First-principles data

According to HSE06+D3, Cl2H5N in Imm2 has a volume of 13.9 Å³/atom.

According to HSE, Bi2S3 in P-42_1c has a lowest photon energy hν with α ≥ 10 μm⁻¹ of 2.619 eV, a reflectivity at 589 nm of 31.26 %, a real part of the complex refractive index at 589 nm of 3.536, an absorption index k at 589 nm of 0.027, a real part of the complex refractive index at 193 nm of 1.331 and an absorption index k at 193 nm of 2.287.

According to DFT-LDA, NiCu2Al4 in Cmmm has a volume of 13.3 Å³/atom.

At the MS1 level, Cs2LiOsC6N6 in Fm-3m shows a ΔEf of -0.17 eV/atom.